Computed values

formula; case; theory; remark; solution energy relative to an isolated Rh atom [eV]
single interstitial Rh atom in a-GeS2; charge state q = +1, electron chemical potential at midgap, average over the cells' most stable sites; DD-PBE0 on r²SCAN geometries; "not checked against measurements; a learned potential made the glass; the guest binds to a flaw of the glass in some cells; the glass settled further in some cells"; -4.67